Calculated properties

- L12 Pd3Mn: PBE density 10.30 g/cm^3, mean nearest-neighbor separation 2.773 Å, a-axis length 3.921 Å, ⟨d⟩ from the Pd site to its 12 NNs 2.773 Å
- YFe3AlSi [P63/mmc]: PBE density 5.853 g/cm^3, mean nearest-neighbor separation 2.525 Å, a-axis length 5.137 Å, c-axis lattice parameter 7.734 Å, ⟨d⟩ from the Fe site to its 8 NNs 2.503 Å
- W2Ta [Fmmm]: PBEsol density 18.70 g/cm^3, mean nearest-neighbor separation 2.726 Å, a-axis length 3.185 Å, cell length b 4.528 Å, c-axis lattice parameter 13.51 Å, ⟨d⟩ from the Ta site to its 8 NNs 2.776 Å
- Hf5Nb2N7 [C2/m]: PBE density 12.09 g/cm^3, mean nearest-neighbor separation 2.223 Å, a-axis length 10.58 Å, cell length b 3.181 Å, c-axis lattice parameter 9.641 Å, lattice angle β of the conventional cell 95.04 deg
- TiNbAl4 [Amm2]: PBE density 4.207 g/cm^3, mean nearest-neighbor separation 2.729 Å, a-axis length 3.790 Å, cell length b 3.922 Å, c-axis lattice parameter 13.21 Å, ⟨d⟩ from the Nb site to its 12 NNs 2.855 Å
- GaY2BN4 [Pmm2]: rev-vdW-DF2 density 4.988 g/cm^3, mean nearest-neighbor separation 1.833 Å, a-axis length 3.315 Å, cell length b 4.919 Å, c-axis lattice parameter 6.419 Å, ⟨d⟩ from the Y site to its 3 NNs 2.217 Å
- LaTiO2Te [P4/mmm]: PBE density 6.075 g/cm^3, mean nearest-neighbor separation 2.389 Å, a-axis length 4.192 Å, c-axis lattice parameter 5.388 Å, ⟨d⟩ from the Te site to its 2 NNs 2.694 Å
- VO2 [Fm-3m]: PBEsol density 5.317 g/cm^3, mean nearest-neighbor separation 2.034 Å, a-axis length 4.697 Å, ⟨d⟩ from the V site to its 8 NNs 2.034 Å; vs expt.: VO2 (P21/c): density = 4.65 g/cm³ (specific gravity)